1. a single Cu adatom at a B step (with a triangular microfacet), with Al in every second site of its edge, of Cu(111): PBEsol (remark: the same calculation in r2SCAN+rVV10 missed its lab check on barriers; the added element's arrangement is assumed) hopping barrier on the upper terrace 0.067 eV, hopping barrier along the step's foot 0.388 eV, barrier for descending the step by a hop, from its upper edge 0.478 eV, Ehrlich-Schwoebel barrier by a hop (descent saddle less terrace saddle) 0.383 eV, barrier for descending the step by exchange, from its upper edge 0.100 eV, Ehrlich-Schwoebel barrier by exchange (descent saddle less terrace saddle) 0.005 eV